At the DFT (PBE) level, CdMgZn₂Se₂Te₂ (Cmm2) shows an energy of formation of -0.66 eV per atom.

According to DFT (PBE), intermetallic CoV₂ (Fm-3m) has an energy of formation of 0.34 eV per atom.